{"compound": "amorphous InGaZnO4", "system": "O atom (bonded to 1 In and 2 Ga at 1.86 to 2.16 Å), defect-free, quenched sample 6", "method": "r2SCAN", "remark": "such values missed their lab check; a learned potential made the glass", "¹⁷O NMR quadrupolar coupling parameter C_Q [MHz]": 5.72, "electric field gradient asymmetry parameter": 0.48}